DFT results

We ran TASK on Li5Cu (Amm2) and found that its density of states N(E) averaged over approximately E$_F$ ± 0.4 eV is 0.351 states/eV per atom.
We ran HISS on In replacing Pd in PdAl$_5$ (I4/mcm, #140) (1 out of 8) and found that its density of states N(E) averaged over approximately E$_F$ ± 0.4 eV is 0.203 states/eV per atom.